DFT (PBE) gives a wurtzite Si0.5Ge0.5(10-10) slab (10.3 Å thick hydrogen-passivated film) a nucleus-to-nucleus film thickness excluding hydrogen atoms of 7.883 Å and a shortest distance between non-H atoms of 2.408 Å. DFT (PBE) predicts that a ST12 germanium(001) slab (10.7 Å thick hydrogen-passivated film) has a nucleus-to-nucleus film thickness excluding hydrogen atoms of 9.258 Å and a shortest distance between non-H atoms of 2.443 Å.